DFT results

rock-salt EuSe [Fm-3m] was studied in RPBE (remark: the same as its TO mode, since it is a metal in this method), where its ω<sub>LO</sub>(Γ) equals 119 1/cm. Experiment gives it a zone-centre LO phonon of 182 cm⁻¹ (face centered cubic).
KPb<sub>2</sub>Cl<sub>5</sub> [P2<sub>1</sub>/c] was studied in B3LYP (remark: the highest of several in any direction), where its ω<sub>LO</sub>(Γ) equals 222 1/cm.
Cs2HfF6 [P-3m1] was studied in r2SCAN+rVV10 (remark: the highest of several in any direction), where its ω<sub>LO</sub>(Γ) equals 539 1/cm.
monoclinic Ba2CuTeO6 [C2/m, no. 12] was studied in LDA (remark: the highest of several in any direction), where its ω<sub>LO</sub>(Γ) equals 681 1/cm.
Within r2SCAN0, chalcopyrite CuInS2 [I-42d] (remark: the highest of several in any direction) is found to have an ω<sub>LO</sub>(Γ) of 362 1/cm.
Within revPBE, K3SbS4 [Cmc21] (remark: the highest of several in any direction) is found to have an ω<sub>LO</sub>(Γ) of 369 1/cm.
zircon-type LuVO<sub>4</sub> was studied in PBE (remark: the highest of several in any direction), where its ω<sub>LO</sub>(Γ) equals 930 1/cm.
ZrS<sub>3</sub> [P2<sub>1</sub>/m] was studied in HSE06 (remark: the highest of several in any direction), where its ω<sub>LO</sub>(Γ) equals 559 1/cm.